r²SCAN gives Ta3NbGa2B2 (P3m1, trigonal) a calculated VBM–CBM gap of 0.00 eV.

r²SCAN predicts that Sr2ZnGa3Al4 (P-4m2) has a reflectivity (450 nm) of 61 %, a reflectivity (550 nm) of 57 %, a reflectivity (633 nm) of 55 % and a reflectivity (650 nm) of 55 %.

r²SCAN predicts that LaY2ScS4 (P2/m, monoclinic) has a magnitude of the Sc quadrupole coupling constant of 1.41 MHz and a highest zero-field quadrupole resonance frequency of the Sc nuclei of 0.298 MHz.

r²SCAN predicts that CaIr2P (I41/amd) has an electric field gradient V_zz at Ca of -1.30 ×10²¹ V/m², an EFG asymmetry (Ca) of 0.44, a magnitude of the Ca quadrupole coupling constant of 1.28 MHz, a highest zero-field quadrupole resonance frequency of the Ca nuclei of 0.270 MHz, an electric field gradient V_zz at P of -4.98 ×10²¹ V/m² and an EFG asymmetry (P) of 0.19.